Simulation summary

1. As vacancy plus H close to the interface between Al<sub>2</sub>O<sub>3</sub> and the cation-terminated (001) face of In<sub>0.5</sub>Ga<sub>0.5</sub>As, In<sub>0.5</sub>Ga<sub>0.5</sub>As side, 4.9 Å from interface 1, i.e. the upper (001) face of In<sub>0.5</sub>Ga<sub>0.5</sub>As with cation termination meeting Al<sub>2</sub>O<sub>3</sub>: TASK (remark: one site in one model; a metastable level in HSE06; the same calculation in HSE06 missed its lab check) (+2/+1) charge transition level above the VBM of In<sub>0.5</sub>Ga<sub>0.5</sub>As 0.25 eV